Computed values

With rev-vdW-DF2, we obtain for Ti(N(CH3)2)2Cl2 adsorbed on Si-terminated C49-TiSi2(021) (axes a < c < b) (remark: some starts fell apart, so it may be short-lived) a longest C–N bond in the adsorbed species of 1.48 Å and a longest Ti–Cl bond in the adsorbed species of 2.36 Å.
With rev-vdW-DF2, we obtain for adsorbed Al(Me-amd)(C₂H₅) on RuAl(110) with Al/Ru termination (Me-amd: N,N'-dimethylacetamidinate) a longest C–N bond in the adsorbed species of 1.47 Å.